DFT results

tetragonal NiPd3Si4 [I4mm, #107] / SevenNet-0 (machine-learned potential) (remark: doubtful) / energy of mixing from NiSi and PdSi in the Pmmn structure 27.71 meV/atom